First-principles data

With PET-OMat, we obtain for Cu4NiO5 (Pmmn) (temperature: 1200) a thermal expansion anisotropy (α_max − α_min along the cell axes) from 300 K to 1200 K in MD with a universal potential of 37.6 ×10⁻⁶ K⁻¹. With PET-MAD, we obtain for LuScPt2In (P42/mnm, tetragonal) (temperature: 1200) a thermal expansion anisotropy (α_max − α_min along the cell axes) from 300 K to 1200 K in MD with a universal potential of 14.2 ×10⁻⁶ K⁻¹.